Simulation summary

CH3C(CH2)C(C)CH2* + O* -> CH2C(C)C(CH2)CH2* + OH* on Ru (10-15) was studied in harmonic transition-state theory on r2SCAN+rVV10//rev-vdW-DF2 (remark: the same calculation in rev-vdW-DF2 missed its lab check on barriers; the barrier may be too low, as DFT didn't follow the whole path), where its log10 of the site-normalized forward rate constant in s⁻¹ at unit coverages, 200 °C equals -4.7, its log10 of the site-normalized forward rate constant in s⁻¹ at unit coverages, 300 °C equals -1.6, its log10 of the site-normalized forward rate constant in s⁻¹ at unit coverages, 400 °C equals 0.5 and its log10 of the reverse rate constant in s⁻¹ at 300 °C, per site at unit coverages equals 0.7.
Within harmonic transition-state theory on r2SCAN+rVV10//rev-vdW-DF2, (CH3)3CNH2* + O* -> (CH3)3CNH* + OH* on Mo (110) (remark: the same calculation in rev-vdW-DF2 missed its lab check on barriers; a lower minimum lies just before the saddle) is found to have a log10 of the site-normalized forward rate constant in s⁻¹ at unit coverages, 200 °C of 3.6, a log10 of the site-normalized forward rate constant in s⁻¹ at unit coverages, 300 °C of 5.1 and a log10 of the site-normalized forward rate constant in s⁻¹ at unit coverages, 400 °C of 6.2.
Co(PF2)(PF3)2* dissociation into Co(PF3)2* and PF2* on the Al/Co-terminated CoAl(110) surface was studied in harmonic transition-state theory on r2SCAN+rVV10//rev-vdW-DF2 (remark: the same calculation in rev-vdW-DF2 missed its lab check on barriers; the program warned about an electronic state; the energy of spin polarization is rev-vdW-DF2's; no saddle, as the path falls straight to the products; the slab's lower magnetic state isn't used), where its 200 °C forward rate constant, log10(k/s⁻¹) equals 6.4, its 300 °C forward rate constant, log10(k/s⁻¹) equals 7.4 and its 400 °C forward rate constant, log10(k/s⁻¹) equals 8.2.
the elementary step H2* → 2H* on Rh(111) in the presence of 3.0 CH2CHCH2* per nm² (supercell area of 1.01 nm²) was studied in harmonic transition-state theory on r2SCAN+rVV10//rev-vdW-DF2 (remark: the same calculation in rev-vdW-DF2 missed its lab check on clean surfaces' barriers; an adsorbed state may be short-lived; it may split as it lands; the slab's lower magnetic state isn't used), where its 200 °C forward rate constant, log10(k/s⁻¹) equals 13.0, its 300 °C forward rate constant, log10(k/s⁻¹) equals 13.0 and its 400 °C forward rate constant, log10(k/s⁻¹) equals 13.0.
the reaction Ir(acac)2* → Ir(CH3C(O)CC(CH3)O)(acac)* + H* on Ir(211) (acac: acetylacetonate) was studied in harmonic transition-state theory on optB88-vdW//rev-vdW-DF2 (remark: the same calculation in rev-vdW-DF2 missed its lab check on barriers), where its 200 °C forward rate constant, log10(k/s⁻¹) equals 6.2, its 300 °C forward rate constant, log10(k/s⁻¹) equals 7.5, its 400 °C forward rate constant, log10(k/s⁻¹) equals 8.4 and its log10 of the reverse rate constant in s⁻¹ at 300 °C, per site at unit coverages equals 0.6.
CH3C(CH2)OH* dissociation to CH3C(CH)OH* + H* over the Ru/Si-terminated CsCl-type RuSi(110) slab was studied in harmonic transition-state theory on r2SCAN+rVV10//rev-vdW-DF2 (remark: the same calculation in rev-vdW-DF2 missed its lab check on barriers), where its 200 °C forward rate constant, log10(k/s⁻¹) equals 2.2, its 300 °C forward rate constant, log10(k/s⁻¹) equals 4.0, its 400 °C forward rate constant, log10(k/s⁻¹) equals 5.2, its log10 of the reverse rate constant in s⁻¹ at 300 °C, per site at unit coverages equals 5.7 and its common logarithm of the reaction probability per molecule striking the surface from the gas at 300 °C equals -4.4.
Within harmonic transition-state theory on RPBE//rev-vdW-DF2, the reaction CH2CH* → CH2C* + H* on Si-terminated TaSi2(10-12) is found to have a 200 °C forward rate constant, log10(k/s⁻¹) of 4.3, a 300 °C forward rate constant, log10(k/s⁻¹) of 5.8, a 400 °C forward rate constant, log10(k/s⁻¹) of 6.9 and a log10 of the reverse rate constant in s⁻¹ at 300 °C, per site at unit coverages of 6.0.
Within harmonic transition-state theory on r2SCAN+rVV10//rev-vdW-DF2, loss of one H atom from adsorbed CH2 to the surface, forming CH* and H*, on Al-terminated Al3Ta(110) (remark: the same calculation in rev-vdW-DF2 missed its lab check on barriers) is found to have a 200 °C forward rate constant, log10(k/s⁻¹) of 4.8, a 300 °C forward rate constant, log10(k/s⁻¹) of 6.3, a 400 °C forward rate constant, log10(k/s⁻¹) of 7.4 and a log10 of the reverse rate constant in s⁻¹ at 300 °C, per site at unit coverages of 11.4.
Within harmonic transition-state theory on r2SCAN+rVV10//rev-vdW-DF2, CH3NH2* → CH2NH2* + H* on Hf/N-terminated HfN(100) (remark: the same calculation in rev-vdW-DF2 missed its lab check on barriers; the program warned about an electronic state) is found to have a 200 °C forward rate constant, log10(k/s⁻¹) of -1.0, a 300 °C forward rate constant, log10(k/s⁻¹) of 1.3, a 400 °C forward rate constant, log10(k/s⁻¹) of 2.9, a log10 of the reverse rate constant in s⁻¹ at 300 °C, per site at unit coverages of -2.8 and a common logarithm of the reaction probability per molecule striking the surface from the gas at 300 °C of -4.0.
Within harmonic transition-state theory on r2SCAN+rVV10//rev-vdW-DF2, MoO2Br* → MoOBr* + O* on the Si-terminated (10-11) surface of hexagonal MoSi2 (remark: the same calculation in rev-vdW-DF2 missed its lab check on barriers; no saddle, as the path falls straight to the products) is found to have a 200 °C forward rate constant, log10(k/s⁻¹) of 2.5, a 300 °C forward rate constant, log10(k/s⁻¹) of 4.3, a 400 °C forward rate constant, log10(k/s⁻¹) of 5.5 and a log10 of the reverse rate constant in s⁻¹ at 300 °C, per site at unit coverages of 4.4.
the surface reaction Mo(NH3)Cl5(ads) → Mo(HCl)(NH2)Cl4(ads) on Mo/N-terminated β-Mo2N(001) was studied in harmonic transition-state theory on optB88-vdW//rev-vdW-DF2 (remark: the same calculation in rev-vdW-DF2 missed its lab check on barriers; only an estimate, as no saddle converged), where its 200 °C forward rate constant, log10(k/s⁻¹) equals -8.3, its 300 °C forward rate constant, log10(k/s⁻¹) equals -4.5 and its 400 °C forward rate constant, log10(k/s⁻¹) equals -1.8.
Within harmonic transition-state theory on r2SCAN+rVV10//rev-vdW-DF2, N(CH3)2(a) + NH3(a) → HN(CH3)2(a) + NH2(a) on a W(110) surface (remark: the same calculation in rev-vdW-DF2 missed its lab check on barriers) is found to have a log10 of the site-normalized forward rate constant in s⁻¹ at unit coverages, 200 °C of 4.3, a log10 of the site-normalized forward rate constant in s⁻¹ at unit coverages, 300 °C of 5.7, a log10 of the site-normalized forward rate constant in s⁻¹ at unit coverages, 400 °C of 6.6 and a log10 of the reverse rate constant in s⁻¹ at 300 °C, per site at unit coverages of 5.6.
the reaction Cu(hfac)(cod)* → Cu(CF3C(O)CC(CF3)O)(cod)* + H* on Cu(111) (cod: 1,5-cyclooctadiene, hfac: hexafluoroacetylacetonate) was studied in harmonic transition-state theory on RPBE//rev-vdW-DF2 (remark: only an estimate, as no saddle converged; the reactant is unbound in this method, so this means little), where its 200 °C forward rate constant, log10(k/s⁻¹) equals -6.8, its 300 °C forward rate constant, log10(k/s⁻¹) equals -3.3 and its 400 °C forward rate constant, log10(k/s⁻¹) equals -0.8.
Within harmonic transition-state theory on optB88-vdW//rev-vdW-DF2, the reaction Al(N(CH3)2)2(EtCp)* → Al(N(CH3)2)2* + (EtCp)* on Al-terminated RuAl(100) (remark: the same calculation in rev-vdW-DF2 missed its lab check on barriers) is found to have a 200 °C forward rate constant, log10(k/s⁻¹) of 8.2, a 300 °C forward rate constant, log10(k/s⁻¹) of 9.2, a 400 °C forward rate constant, log10(k/s⁻¹) of 10.0, a log10 of the reverse rate constant in s⁻¹ at 300 °C, per site at unit coverages of 9.6 and a common logarithm of the reaction probability per molecule striking the surface from the gas at 300 °C of 0.0.
CHNH2* -> CHNH* + H* on IrSi(011) with Si termination, in the b < a < c setting was studied in harmonic transition-state theory on r2SCAN+rVV10//rev-vdW-DF2 (remark: the same calculation in rev-vdW-DF2 missed its lab check on barriers), where its 200 °C forward rate constant, log10(k/s⁻¹) equals 6.5, its 300 °C forward rate constant, log10(k/s⁻¹) equals 7.6, its 400 °C forward rate constant, log10(k/s⁻¹) equals 8.5 and its log10 of the reverse rate constant in s⁻¹ at 300 °C, per site at unit coverages equals 2.2.
Within harmonic transition-state theory on rev-vdW-DF2, H loss from SiH2Cl2* to give SiHCl2* and H* on the Si-terminated (111) facet of C54-type TiSi2 already carrying 8.8 Si adatoms per nm² (supercell area of 1.36 nm²) (remark: this method missed its lab check on clean surfaces' barriers) is found to have a 200 °C forward rate constant, log10(k/s⁻¹) of 3.4, a 300 °C forward rate constant, log10(k/s⁻¹) of 4.9, a 400 °C forward rate constant, log10(k/s⁻¹) of 6.0, a log10 of the reverse rate constant in s⁻¹ at 300 °C, per site at unit coverages of 0.7 and a common logarithm of the reaction probability per molecule striking the surface from the gas at 300 °C of -7.9.
the reaction HfCl3* → HfCl2* + Cl* on Si-terminated HfSi(210) (axes b < c < a) was studied in harmonic transition-state theory on optB88-vdW//rev-vdW-DF2 (remark: the same calculation in rev-vdW-DF2 missed its lab check on barriers), where its 200 °C forward rate constant, log10(k/s⁻¹) equals 3.2, its 300 °C forward rate constant, log10(k/s⁻¹) equals 4.8, its 400 °C forward rate constant, log10(k/s⁻¹) equals 5.9 and its log10 of the reverse rate constant in s⁻¹ at 300 °C, per site at unit coverages equals 9.7.
Within harmonic transition-state theory on optB88-vdW//rev-vdW-DF2, the reaction CCHCHCHC* → CHCHC* + CHC* on Si-terminated NiSi2(111) (remark: the same calculation in rev-vdW-DF2 missed its lab check on barriers; the surface itself rearranges) is found to have a 200 °C forward rate constant, log10(k/s⁻¹) of 0.1, a 300 °C forward rate constant, log10(k/s⁻¹) of 2.3 and a 400 °C forward rate constant, log10(k/s⁻¹) of 3.9.
Within harmonic transition-state theory on optB88-vdW//rev-vdW-DF2, the surface reaction NH2(ads) + O(ads) → NH(ads) + OH(ads) on Al/Ir-terminated IrAl(110) (remark: the same calculation in rev-vdW-DF2 missed its lab check on barriers) is found to have a log10 of the site-normalized forward rate constant in s⁻¹ at unit coverages, 200 °C of 2.8, a log10 of the site-normalized forward rate constant in s⁻¹ at unit coverages, 300 °C of 4.6, a log10 of the site-normalized forward rate constant in s⁻¹ at unit coverages, 400 °C of 5.8 and a log10 of the reverse rate constant in s⁻¹ at 300 °C, per site at unit coverages of 5.8.